Relaxed structures from a DFT study of interstitial K in B4C (Cm)

They can include metastable forms and reference structures, such as a clean host or a free molecule. Learned potentials proposed many of the starting structures, and made any amorphous part.

A periodic cell (B96C24K, charge +1), relaxed in DD-RSH-CAM with forces of up to 0.22 eV/Å left:
121
Lattice="-4.8622 0 8.8409 -8.7521 -5.594 -0.0004 8.7521 -5.594 0.0004" pbc="T T T"
B 0.878 -9.759 0.494
B -3.465 -6.952 0.488
B 0.877 -7.036 0.491
B 5.278 -6.949 0.502
B -3.477 -4.256 0.5
B 5.286 -4.251 0.488
B 0.891 -4.169 0.531
B 0.891 -1.443 0.536
B -1.993 -9.302 1.336
B -1.991 -7.5 1.332
B -6.36 -6.493 1.34
B 2.377 -6.51 1.331
B -6.374 -4.697 1.329
B 2.395 -4.718 1.332
B -1.999 -3.708 1.339
B -1.995 -1.911 1.336
B -0.579 -10.299 1.385
B -4.931 -7.476 1.399
B 3.811 -7.471 1.362
B -0.581 -6.494 1.387
B -0.571 -4.685 1.407
B -4.943 -3.728 1.364
B 3.82 -3.722 1.402
B -0.573 -0.919 1.411
B 0.92 -9.775 2.229
B 0.918 -7.019 2.226
B -3.431 -6.962 2.257
B 5.313 -6.978 2.264
B -3.442 -4.226 2.262
B 0.959 -4.188 2.26
B 5.319 -4.237 2.257
B 0.957 -1.421 2.263
B -2.578 -8.396 2.777
B -6.942 -5.586 2.785
B 1.811 -5.616 2.783
B -4.503 -2.805 2.788
B -2.532 -2.806 2.756
B -4.354 -8.395 2.873
B -8.74 -5.596 2.878
B 0.012 -5.604 2.877
C 0.905 -8.393 2.991
C -3.327 -5.597 3.118
C 5.428 -5.604 3.116
C 1.147 -2.805 3.062
B -0.408 -8.39 3.489
B -0.191 -2.806 3.509
B -4.681 -5.569 3.592
B 4.072 -5.635 3.58
C -1.515 -2.805 4.043
C -1.679 -8.398 4.096
C -6.024 -5.596 4.081
C 2.731 -5.613 4.078
C -5.468 -2.812 4.069
B 1.8 -8.402 4.268
B -2.443 -11.169 4.437
C -5.062 -8.399 4.374
C -9.462 -5.59 4.377
B -2.443 -5.627 4.438
C -0.712 -5.615 4.377
B 1.974 -2.807 4.4
B -1.552 -9.739 4.938
B -1.556 -7.057 4.939
B -5.928 -6.958 4.917
B 2.876 -7.026 4.907
B -5.863 -4.186 4.913
B -1.494 -4.206 4.929
B 2.826 -4.249 4.916
B -1.489 -1.404 4.926
K -3.505 -2.787 5.122
B -4.41 -9.284 5.742
B -4.41 -7.517 5.739
B -0.061 -6.512 5.731
B -8.811 -4.699 5.728
B -7.364 -7.489 5.842
B 1.289 -7.516 5.793
B -8.786 -6.494 5.761
B -0.032 -4.717 5.757
B -7.465 -3.693 5.799
B 1.387 -3.714 5.843
B -2.942 -10.186 5.875
B -2.947 -6.6 5.879
B -2.982 -4.903 6.005
B -2.983 -0.691 6.009
B -4.584 -4.476 6.347
B -4.587 -1.092 6.36
B -1.417 -9.737 6.692
B -1.423 -7.057 6.693
B 2.698 -7.073 6.671
B -10.215 -6.991 6.705
B -5.845 -6.986 6.659
B -1.458 -4.209 6.707
B 2.907 -4.217 6.658
B -6.064 -4.147 6.678
B -4.969 -8.398 7.201
B -9.29 -5.58 7.209
B -0.534 -5.622 7.208
B -6.767 -8.398 7.335
B -5.056 -2.816 7.297
B -2.307 -5.672 7.386
C -5.544 -5.556 7.389
C 3.214 -5.648 7.389
B -11.06 -5.526 7.386
B -6.894 -2.804 7.367
C -1.298 -8.397 7.509
C -1.387 -2.803 7.505
B 1.814 -5.7 7.819
B -6.941 -5.51 7.819
B -2.656 -8.397 7.966
B -2.722 -2.808 8.04
C -8.268 -5.596 8.446
C 0.49 -5.606 8.447
C -4.007 -8.398 8.471
C -4.07 -2.804 8.543
C -7.497 -8.399 8.807
C -11.847 -5.583 8.827
B -4.834 -5.582 8.822
C -3.095 -5.622 8.827
B -9.217 -2.805 8.823
C -7.54 -2.806 8.829
B -0.48 -2.805 8.819
B -4.83 -0.028 8.827

A periodic cell (B96C24K, net moment 1 μB), relaxed in DD-RSH-CAM with forces of up to 0.18 eV/Å left:
121
Lattice="-4.8622 0 8.8409 -8.7521 -5.594 -0.0004 8.7521 -5.594 0.0004" pbc="T T T"
C -2.667 -2.803 0.01
B 0.88 -9.762 0.496
B 0.88 -7.033 0.489
B -3.454 -6.944 0.477
B 5.279 -6.943 0.5
B -3.479 -4.253 0.51
B 5.303 -4.264 0.467
B 0.889 -4.171 0.538
B 0.898 -1.441 0.542
B -1.987 -9.304 1.326
B -1.989 -7.5 1.327
B -6.352 -6.488 1.344
B 2.379 -6.508 1.334
B -6.371 -4.695 1.336
B 2.396 -4.717 1.335
B -1.998 -1.905 1.346
B -0.576 -10.303 1.384
B -4.924 -7.477 1.392
B 3.813 -7.47 1.364
B -0.578 -6.497 1.386
B -0.574 -4.689 1.408
B -4.941 -3.726 1.368
B -2.002 -3.705 1.351
B 3.828 -3.727 1.39
B -0.57 -0.919 1.414
B 0.92 -9.775 2.233
B 0.92 -7.021 2.227
B 5.325 -4.241 2.245
B -3.43 -6.963 2.251
B 5.308 -6.974 2.266
B -3.448 -4.224 2.27
B 0.957 -4.191 2.265
B 0.961 -1.419 2.267
B -2.575 -8.399 2.769
B -6.939 -5.584 2.789
B 1.812 -5.619 2.785
B -4.513 -2.802 2.796
B -2.537 -2.803 2.763
B -4.351 -8.401 2.863
B -8.737 -5.596 2.88
B 0.012 -5.609 2.878
C 0.909 -8.392 2.993
C -3.336 -5.601 3.118
C 5.425 -5.599 3.117
C 1.141 -2.806 3.067
B -0.4 -8.389 3.496
B -0.197 -2.805 3.515
B -4.682 -5.556 3.617
B 4.074 -5.645 3.597
C -1.523 -2.803 4.049
C -1.678 -8.399 4.09
C -6.029 -5.596 4.087
C 2.731 -5.614 4.08
C -5.472 -2.807 4.078
B 1.785 -8.4 4.298
B -2.444 -11.166 4.439
C -5.059 -8.402 4.367
C -9.463 -5.587 4.378
B -2.449 -5.63 4.436
C -0.718 -5.617 4.376
B 1.974 -2.811 4.403
B -1.552 -9.738 4.939
B -1.562 -7.057 4.936
B -5.929 -6.96 4.919
B 2.861 -7.03 4.91
B 2.831 -4.251 4.917
B -5.865 -4.181 4.92
B -1.504 -4.209 4.93
B -1.493 -1.4 4.93
K -3.521 -2.788 5.118
B -4.409 -9.284 5.734
B -4.412 -7.521 5.73
B -0.071 -6.506 5.727
B -8.807 -4.7 5.729
B -7.363 -7.493 5.844
B 1.289 -7.479 5.796
B -8.786 -6.495 5.766
B -0.042 -4.714 5.761
B -7.455 -3.714 5.786
B 1.389 -3.722 5.846
B -2.941 -10.184 5.874
B -2.951 -6.606 5.872
B -2.997 -4.908 6.001
B -2.995 -0.689 6.008
B -4.585 -4.476 6.356
B -4.585 -1.111 6.385
B -1.417 -9.737 6.692
B -1.428 -7.056 6.69
B 2.669 -7.054 6.695
B -10.216 -6.989 6.706
B -5.839 -6.981 6.656
B -1.468 -4.212 6.705
B 2.916 -4.232 6.658
B -6.08 -4.148 6.702
B -4.967 -8.4 7.195
B -9.293 -5.578 7.213
B -0.554 -5.621 7.213
B -6.76 -8.401 7.329
B -5.028 -2.806 7.298
B -2.32 -5.671 7.381
C 3.238 -5.653 7.393
C -5.531 -5.559 7.379
B -11.061 -5.53 7.387
B -6.846 -2.817 7.419
C -1.293 -8.396 7.511
C -1.388 -2.803 7.501
B 1.775 -5.786 7.664
B -6.949 -5.411 7.769
B -2.652 -8.397 7.964
B -2.722 -2.808 8.038
C -8.259 -5.582 8.44
C 0.498 -5.617 8.422
C -4.003 -8.399 8.469
C -4.059 -2.806 8.563
C -7.491 -8.398 8.799
C -11.843 -5.581 8.835
B -4.838 -5.58 8.815
C -3.099 -5.62 8.829
B -9.207 -2.802 8.825
B -0.472 -2.806 8.811
B -4.828 -0.032 8.823

A periodic cell (B96C24K, charge -1), relaxed in DD-RSH-CAM with forces of up to 0.11 eV/Å left:
121
Lattice="-4.8622 0 8.8409 -8.7521 -5.594 -0.0004 8.7521 -5.594 0.0004" pbc="T T T"
C -2.617 -8.418 0.014
B -8.718 -5.617 0.03
B 0.012 -5.583 0.017
C 1.736 -5.585 0.009
B -4.363 -2.817 0.007
C -2.624 -2.78 0.019
C -7.039 -5.626 0.058
B 0.909 -9.748 0.533
B 0.91 -7.048 0.515
B 5.241 -6.962 0.524
B 5.252 -4.239 0.514
B 0.922 -4.117 0.525
B -3.509 -6.964 0.553
B -3.487 -4.23 0.554
B 0.887 -1.47 0.567
B -0.564 -10.267 1.39
B -2.002 -9.303 1.358
B -4.963 -7.494 1.43
B -1.995 -7.504 1.358
B 3.777 -7.502 1.415
B -6.401 -6.524 1.413
B -0.562 -6.508 1.425
B 2.37 -6.486 1.371
B -6.385 -4.717 1.392
B -0.561 -4.657 1.43
B 2.361 -4.672 1.393
B -4.965 -3.719 1.433
B -1.991 -3.687 1.369
B 3.791 -3.699 1.406
B -2.008 -1.898 1.368
B -0.576 -0.936 1.414
B 5.292 -4.224 2.248
B 0.921 -9.773 2.302
B -3.438 -6.99 2.286
B 0.931 -7.022 2.287
B 5.277 -6.981 2.26
B -3.441 -4.221 2.277
B 0.884 -4.111 2.354
B 0.884 -1.457 2.363
B -2.571 -8.414 2.805
B -8.902 -5.597 2.833
B -6.945 -5.61 2.818
B 1.773 -5.581 2.818
B -2.581 -2.802 2.797
B -4.364 -8.412 2.9
B -0.001 -5.587 2.899
B -4.38 -2.807 2.895
C 5.266 -5.59 3.016
C -3.277 -5.606 3.092
C 1.035 -8.391 3.151
C 0.914 -2.78 3.291
B 3.96 -5.601 3.52
B -0.315 -8.446 3.638
B -4.612 -5.605 3.56
C -1.663 -8.41 4.105
C -9.875 -5.603 4.098
C -5.932 -5.614 4.109
C 2.69 -5.619 4.127
C -1.792 -2.813 4.106
B 6.129 -5.595 4.34
B -0.324 -2.633 4.261
C -5.082 -8.435 4.409
B -2.43 -5.611 4.43
C -0.709 -5.605 4.393
C -5.099 -2.804 4.409
B 1.922 -8.376 4.471
B 1.97 -2.854 4.46
B -1.556 -7.046 4.944
B -1.634 -4.144 4.941
B -1.575 -1.395 4.896
B -1.521 -9.822 4.956
B -5.883 -7.031 4.984
B 2.825 -6.955 4.973
B 2.831 -4.284 4.979
B -5.905 -4.209 4.975
K -7.938 -5.66 5.221
B -0.057 -4.731 5.735
B -4.445 -9.319 5.769
B -4.411 -7.53 5.807
B -0.049 -6.494 5.758
B -4.434 -3.713 5.802
B -4.426 -1.916 5.768
B -3.048 -0.926 5.831
B -3.094 -10.273 5.857
B 1.425 -7.395 5.904
B -2.998 -6.533 5.887
B -3.024 -4.725 5.891
B 1.455 -3.84 5.92
B -7.289 -7.735 6.047
B -7.401 -3.5 6.03
B -0.203 -2.095 6.044
B -8.999 -3.961 6.404
B -1.472 -7.015 6.692
B -10.288 -6.879 6.696
B 2.96 -4.283 6.738
B -5.86 -4.198 6.746
B -1.501 -4.204 6.671
B -5.799 -1.36 6.725
B -1.777 -9.779 6.762
B -5.825 -7.023 6.758
B -0.599 -5.591 7.212
B -4.924 -2.788 7.249
B -4.92 -8.433 7.262
B -6.673 -8.487 7.429
C -1.159 -8.412 7.429
B -2.403 -5.6 7.369
B -9.467 -5.428 7.363
C -1.14 -2.777 7.361
B -6.705 -2.74 7.414
B -11.195 -5.623 7.46
C -5.761 -5.608 7.546
C 3.089 -5.622 7.556
B -2.623 -8.541 7.692
B -2.567 -2.529 7.713
B 1.724 -5.606 7.993
B -7.101 -5.605 8.065
C -3.88 -8.403 8.477
C 0.367 -5.6 8.487
C -3.859 -2.767 8.456
C -8.445 -5.605 8.565
B -9.21 -8.388 8.812

A periodic cell (B96C24K, charge -2, net moment 1 μB), relaxed in DD-RSH-CAM with forces of up to 0.16 eV/Å left:
121
Lattice="-4.8622 0 8.8409 -8.7521 -5.594 -0.0004 8.7521 -5.594 0.0004" pbc="T T T"
B 0.043 -11.145 0.01
B -0.022 -5.612 0.022
B 5.224 -7.01 0.427
B 0.907 -9.714 0.53
B -3.495 -6.954 0.497
B 0.882 -7.034 0.516
B 5.184 -4.264 0.484
B -3.422 -4.175 0.527
B 0.901 -4.189 0.526
B 0.946 -1.37 0.537
K -1.136 -2.734 0.746
B -1.987 -9.276 1.275
B -1.983 -7.513 1.295
B 2.383 -6.476 1.304
B -6.355 -4.673 1.315
B 2.376 -4.685 1.345
B -4.923 -7.47 1.436
B 3.764 -7.447 1.369
B -6.327 -6.465 1.361
B -5.026 -3.68 1.356
B 3.795 -3.681 1.437
B -0.469 -10.156 1.465
B -0.516 -6.591 1.453
B 6.619 -6.281 1.591
B -0.601 -4.889 1.592
B -0.465 -0.667 1.601
B -2.211 -4.421 1.921
B -3.392 -6.996 2.239
B 5.32 -4.21 2.216
B -3.475 -1.524 2.236
B 1.038 -9.711 2.284
B -7.746 -6.967 2.308
B 1.016 -7.035 2.268
B 0.952 -4.2 2.296
B -3.767 -4.234 2.354
B -2.527 -8.417 2.748
B -6.829 -5.554 2.817
B 1.889 -5.609 2.795
B -4.333 -8.401 2.91
C 5.692 -5.629 2.904
B -2.66 -2.981 2.883
B 0.11 -5.658 2.959
C -3.094 -5.635 2.977
B -8.592 -5.509 2.979
B -4.39 -2.802 3.012
C 1.156 -8.367 3.1
C 1.062 -2.79 3.099
B 4.231 -5.942 3.164
B -4.522 -5.362 3.361
B -0.21 -8.388 3.533
B -0.286 -2.803 3.599
C -1.565 -8.401 4.03
C 2.973 -5.642 3.983
C -5.823 -5.592 4.06
C -1.632 -2.803 4.093
C -5.056 -8.408 4.396
C -9.407 -5.577 4.403
B -2.404 -5.602 4.377
C -0.667 -5.619 4.404
B -6.769 -2.783 4.422
B 1.974 -2.822 4.409
B -2.389 -0.018 4.352
C -5.094 -2.773 4.451
B -1.545 -9.76 4.901
B -1.552 -7.034 4.905
B -5.896 -6.947 4.918
B 2.842 -6.928 4.949
B 2.891 -4.294 4.9
B -5.909 -4.247 4.94
B -1.539 -4.176 4.928
B -1.547 -1.442 4.933
B -8.799 -4.696 5.748
B -0.037 -4.717 5.744
B -3.006 -10.302 5.783
B -4.434 -9.328 5.779
B -7.357 -7.493 5.818
B -4.429 -7.513 5.759
B 1.379 -7.457 5.799
B -8.789 -6.498 5.753
B -3.018 -6.497 5.802
B -0.055 -6.503 5.755
B -3.014 -4.683 5.807
B 1.4 -3.751 5.817
B -7.371 -3.718 5.787
B -4.44 -3.687 5.784
B -4.448 -1.881 5.797
B -3.006 -0.909 5.812
B -1.511 -9.773 6.635
B -1.518 -7.012 6.637
B -5.872 -6.972 6.687
B 2.844 -4.294 6.739
B -5.886 -4.215 6.701
B -1.49 -4.181 6.657
B -1.482 -1.414 6.668
B 2.839 -6.942 6.752
B -5.022 -8.415 7.206
B -9.372 -5.583 7.194
B -0.624 -5.595 7.18
B -6.964 -2.794 7.221
B -4.987 -2.787 7.206
B -6.796 -8.415 7.288
B -11.162 -5.587 7.284
B -2.427 -5.594 7.276
C -1.538 -8.393 7.387
C -1.321 -2.797 7.478
C -5.785 -5.599 7.552
C 2.874 -5.62 7.681
B -2.838 -8.378 7.902
B -2.653 -2.797 7.954
B -7.122 -5.52 8.09
C -4.105 -8.377 8.518
C -8.482 -5.589 8.499
C 0.165 -5.584 8.487
C -7.933 -2.789 8.476
C -3.973 -2.783 8.499
B -0.688 -8.405 8.723
B 1.634 -5.765 8.664
C -7.499 -8.399 8.779
C -11.872 -5.558 8.797
C -3.154 -5.592 8.791
B -0.473 -2.797 8.82

A periodic cell (B96C24K, charge -3), relaxed in DD-RSH-CAM with forces of up to 0.27 eV/Å left:
121
Lattice="-4.8622 0 8.8409 -8.7521 -5.594 -0.0004 8.7521 -5.594 0.0004" pbc="T T T"
B 0.049 -11.149 0.008
B -0.011 -5.604 0.029
B 5.218 -7.01 0.409
B 0.914 -9.718 0.529
B 0.886 -7.03 0.52
B -3.509 -6.946 0.504
B 5.189 -4.262 0.483
B -3.416 -4.18 0.507
B 0.907 -4.187 0.536
B 0.952 -1.373 0.539
K -1.137 -2.732 0.696
B -1.983 -9.283 1.271
B -1.983 -7.515 1.289
B 2.389 -6.47 1.304
B -6.339 -4.674 1.31
B -5.015 -3.666 1.307
B -4.922 -7.483 1.447
B 3.773 -7.428 1.378
B -6.317 -6.468 1.365
B 2.382 -4.683 1.351
B 3.799 -3.686 1.441
B -0.463 -10.164 1.461
B -0.506 -6.589 1.46
B 6.627 -6.291 1.582
B -0.58 -4.885 1.617
B -0.457 -0.678 1.595
B -2.206 -4.421 1.879
B -3.386 -7.015 2.243
B 5.326 -4.221 2.215
B -3.469 -1.535 2.221
B -7.737 -6.968 2.309
B 1.025 -7.034 2.273
B 0.965 -4.2 2.306
B -7.704 -4.123 2.28
B -3.803 -4.265 2.386
B -2.52 -8.427 2.74
B -6.816 -5.553 2.821
B 1.899 -5.609 2.801
B -2.65 -2.987 2.826
B -4.328 -8.41 2.914
C 5.701 -5.64 2.891
C -3.108 -5.684 2.994
B 0.124 -5.658 2.966
B -8.586 -5.512 2.972
B -4.394 -2.845 3.005
C 1.161 -8.372 3.097
B 4.223 -5.99 3.109
C 1.069 -2.787 3.108
B -4.511 -5.314 3.401
B -0.204 -8.39 3.532
B -0.287 -2.807 3.586
C -1.56 -8.404 4.026
C 2.994 -5.645 3.975
C -5.827 -5.595 4.079
C -1.637 -2.815 4.069
B -2.393 -0.022 4.338
B -6.774 -8.411 4.42
C -5.055 -8.4 4.407
C -9.407 -5.579 4.394
B -2.402 -5.614 4.37
C -0.663 -5.617 4.405
B -6.762 -2.789 4.419
C -5.089 -2.783 4.451
B -1.544 -9.767 4.894
B -1.551 -7.035 4.902
B -5.906 -6.935 4.941
B 2.851 -6.93 4.938
B 2.901 -4.294 4.899
B -1.542 -4.18 4.918
B -1.55 -1.449 4.916
B -5.919 -4.257 4.957
B -8.792 -6.502 5.746
B -0.053 -6.5 5.75
B -8.799 -4.701 5.746
B -0.037 -4.715 5.739
B -3.011 -10.305 5.774
B -4.434 -9.316 5.783
B -7.362 -7.492 5.829
B -4.439 -7.495 5.779
B 1.383 -7.448 5.783
B -3.018 -6.491 5.804
B -3.014 -4.684 5.804
B 1.403 -3.752 5.819
B -7.375 -3.715 5.787
B -4.448 -3.694 5.79
B -4.447 -1.886 5.791
B -3.01 -0.914 5.8
B -1.516 -9.779 6.625
B -1.517 -7.009 6.629
B -5.903 -6.942 6.729
B 2.841 -6.94 6.742
B 2.847 -4.289 6.74
B -5.902 -4.211 6.726
B -1.491 -4.181 6.652
B -1.487 -1.418 6.654
B -5.028 -8.403 7.216
B -9.376 -5.594 7.183
B -0.621 -5.591 7.174
B -6.984 -2.776 7.202
B -4.983 -2.784 7.202
B -6.8 -8.411 7.295
B -11.166 -5.592 7.27
B -2.423 -5.593 7.274
C -1.553 -8.39 7.361
C -1.319 -2.797 7.476
C -5.849 -5.569 7.62
C 2.88 -5.619 7.677
B -2.843 -8.375 7.893
B -2.65 -2.8 7.953
B -7.136 -5.373 8.367
C -7.956 -2.771 8.441
C -4.103 -8.376 8.525
C -8.543 -5.602 8.495
C 0.171 -5.576 8.477
C -3.967 -2.783 8.5
B -0.718 -8.406 8.707
B 1.637 -5.766 8.658
B -9.224 -8.39 8.821
C -7.499 -8.399 8.781
C -11.868 -5.561 8.792
C -3.149 -5.592 8.794

A periodic cell (B96C24K, net moment 1 μB), relaxed in HSE06 with forces of up to 0.16 eV/Å left:
121
Lattice="-4.8622 0 8.8409 -8.7521 -5.594 -0.0004 8.7521 -5.594 0.0004" pbc="T T T"
C -7.042 -5.6 0.01
B 0.904 -9.741 0.5
B 0.927 -7.059 0.467
B -3.486 -6.969 0.538
B 5.257 -6.967 0.497
B -3.478 -4.236 0.542
B 5.256 -4.235 0.49
B 0.922 -4.148 0.477
B 0.897 -1.454 0.511
B -1.997 -9.305 1.333
B -1.981 -7.514 1.335
B 2.389 -6.507 1.326
B -6.374 -4.702 1.345
B 2.387 -4.703 1.327
B -1.976 -3.691 1.345
B -1.994 -1.899 1.336
B -0.562 -10.267 1.363
B -4.949 -7.487 1.408
B 3.801 -7.507 1.385
B -6.378 -6.501 1.35
B -0.547 -6.523 1.39
B -0.547 -4.681 1.393
B -4.944 -3.715 1.414
B 3.799 -3.699 1.386
B -0.565 -0.928 1.368
B 0.948 -7.036 2.244
B 5.296 -6.979 2.233
B 5.296 -4.223 2.227
B 0.931 -9.773 2.265
B -3.42 -6.99 2.264
B -3.416 -4.215 2.266
B 0.946 -4.168 2.251
B 0.927 -1.425 2.269
B -2.564 -8.415 2.783
B -8.888 -5.599 2.793
B -6.913 -5.599 2.761
B 1.802 -5.602 2.768
B -2.563 -2.787 2.788
B -4.363 -8.406 2.875
B 0.026 -5.604 2.861
B -4.359 -2.799 2.878
C 5.285 -5.595 2.994
C 1.048 -8.397 3.117
C -3.236 -5.603 3.066
C 1.039 -2.803 3.118
B -4.572 -5.602 3.514
B 3.977 -5.593 3.498
B -0.303 -8.443 3.597
B -0.306 -2.759 3.617
C -5.897 -5.6 4.049
C -1.645 -8.41 4.08
C -9.848 -5.604 4.078
C 2.699 -5.602 4.09
C -1.652 -2.801 4.088
B 6.161 -5.603 4.302
C -5.093 -8.414 4.378
B 1.933 -8.369 4.441
B -2.402 -5.608 4.404
C -0.683 -5.605 4.369
C -5.086 -2.79 4.38
B 1.927 -2.833 4.437
B -1.517 -9.828 4.91
B -5.879 -7.008 4.931
B -1.545 -7.046 4.917
B 2.824 -6.943 4.94
B 2.814 -4.259 4.936
B -5.868 -4.195 4.931
B -1.552 -4.166 4.919
B -1.491 -1.383 4.92
K -7.896 -5.586 5.117
B -4.448 -9.303 5.727
B -0.033 -6.486 5.735
B -0.036 -4.725 5.732
B -4.432 -1.903 5.73
B -3.087 -10.277 5.798
B -4.418 -7.512 5.761
B -2.986 -6.518 5.846
B -2.986 -4.697 5.845
B -4.41 -3.697 5.766
B -3.079 -0.917 5.787
B 1.435 -7.388 5.874
B 1.425 -3.808 5.873
B -7.373 -7.706 6.001
B -7.371 -3.485 6.008
B -8.963 -7.271 6.357
B -8.962 -3.911 6.386
B -1.708 -9.85 6.694
B -5.845 -7.01 6.705
B -1.461 -7.027 6.658
B 2.958 -6.941 6.691
B 2.947 -4.258 6.69
B -5.841 -4.19 6.705
B -1.463 -4.186 6.655
B -1.705 -1.351 6.701
B -4.931 -8.418 7.211
B -0.591 -5.603 7.194
B -4.918 -2.781 7.212
B -9.404 -5.604 7.296
B -2.383 -5.604 7.326
B -6.695 -8.468 7.379
C -1.14 -8.451 7.393
B -11.22 -5.614 7.416
C -1.157 -2.76 7.379
B -6.685 -2.733 7.385
C -5.766 -5.6 7.5
C 3.081 -5.599 7.511
B -2.602 -8.583 7.663
B -2.574 -2.614 7.768
B -7.098 -5.605 8.038
B 1.723 -5.601 7.965
C -3.878 -8.414 8.421
C -3.884 -2.785 8.441
C 0.372 -5.602 8.47
C -8.434 -5.603 8.564
B -9.213 -8.377 8.817
C -7.475 -8.417 8.83
B -13.583 -5.599 8.826
B -4.848 -5.603 8.812
C -3.115 -5.601 8.8
B -9.204 -2.828 8.824
C -7.466 -2.785 8.836

A periodic cell (B96C24K, net moment 1 μB), relaxed in DD-RSH-CAM with forces of up to 0.45 eV/Å left:
121
Lattice="-4.8622 0 8.8409 -8.7521 -5.594 -0.0004 8.7521 -5.594 0.0004" pbc="T T T"
C -7.042 -5.599 0.009
B 0.904 -9.74 0.499
B 0.927 -7.061 0.466
B -3.485 -6.968 0.538
B 5.257 -6.964 0.496
B -3.478 -4.237 0.543
B 5.256 -4.236 0.49
B 0.923 -4.146 0.476
B 0.897 -1.455 0.51
B -1.997 -9.306 1.335
B -1.979 -7.514 1.335
B -6.377 -6.502 1.349
B 2.389 -6.508 1.326
B -6.373 -4.702 1.344
B 2.388 -4.703 1.327
B -1.976 -3.692 1.346
B -1.994 -1.898 1.337
B -0.562 -10.267 1.362
B -4.95 -7.486 1.408
B 3.8 -7.505 1.384
B -0.547 -6.524 1.39
B -0.546 -4.679 1.393
B -4.946 -3.716 1.414
B 3.799 -3.7 1.386
B -0.565 -0.928 1.367
B 0.949 -7.038 2.246
B 5.295 -6.978 2.233
B 5.296 -4.225 2.227
B 0.932 -9.772 2.266
B -3.419 -6.988 2.265
B -3.416 -4.216 2.267
B 0.948 -4.166 2.251
B 0.928 -1.427 2.269
B -2.565 -8.416 2.784
B -8.891 -5.599 2.796
B -6.913 -5.6 2.761
B 1.802 -5.603 2.769
B -2.564 -2.787 2.789
B -4.364 -8.405 2.878
B 0.026 -5.603 2.863
B -4.361 -2.799 2.881
C 5.282 -5.595 2.992
C 1.049 -8.397 3.118
C -3.237 -5.603 3.067
C 1.039 -2.804 3.118
B -4.575 -5.602 3.516
B 3.973 -5.593 3.496
B -0.303 -8.442 3.596
B -0.307 -2.76 3.615
C -1.647 -8.409 4.079
C -9.859 -5.604 4.073
C -5.901 -5.6 4.051
C 2.696 -5.602 4.092
C -1.654 -2.801 4.086
B 6.154 -5.604 4.299
C -5.094 -8.414 4.376
B 1.932 -8.37 4.44
B -2.402 -5.608 4.402
C -0.683 -5.605 4.367
C -5.087 -2.79 4.379
B 1.927 -2.832 4.435
B -1.519 -9.827 4.906
B -5.88 -7.007 4.93
B -1.545 -7.047 4.916
B 2.824 -6.942 4.939
B 2.814 -4.26 4.935
B -5.869 -4.196 4.933
B -1.553 -4.164 4.918
B -1.492 -1.384 4.917
K -7.883 -5.6 5.122
B -4.447 -9.302 5.726
B -0.032 -6.487 5.734
B -0.035 -4.724 5.73
B -4.431 -1.903 5.729
B -3.088 -10.277 5.797
B -4.418 -7.51 5.76
B -2.986 -6.519 5.845
B -2.986 -4.697 5.844
B -4.41 -3.698 5.767
B -3.079 -0.917 5.786
B 1.436 -7.386 5.875
B 1.425 -3.807 5.872
B -7.373 -7.703 5.999
B -7.37 -3.485 6.01
B -8.963 -7.273 6.353
B -8.963 -3.909 6.383
B -1.708 -9.85 6.693
B -5.844 -7.007 6.704
B -1.46 -7.029 6.658
B 2.959 -6.939 6.692
B 2.948 -4.258 6.691
B -5.841 -4.191 6.707
B -1.462 -4.186 6.654
B -1.703 -1.351 6.7
B -4.931 -8.417 7.212
B -0.589 -5.604 7.195
B -4.917 -2.781 7.214
B -9.403 -5.602 7.3
B -2.383 -5.604 7.33
B -6.696 -8.466 7.38
C -1.137 -8.449 7.395
B -11.22 -5.614 7.417
C -1.153 -2.764 7.379
B -6.684 -2.731 7.389
C -5.765 -5.6 7.502
C 3.083 -5.598 7.511
B -2.6 -8.582 7.664
B -2.57 -2.615 7.774
B -7.098 -5.605 8.039
B 1.723 -5.6 7.965
C -3.878 -8.414 8.421
C -3.883 -2.784 8.441
C 0.372 -5.601 8.47
C -8.435 -5.602 8.566
B -9.212 -8.377 8.816
C -7.473 -8.418 8.829
B -13.582 -5.598 8.824
B -4.848 -5.603 8.812
C -3.115 -5.602 8.799
B -9.203 -2.827 8.824
C -7.465 -2.784 8.837
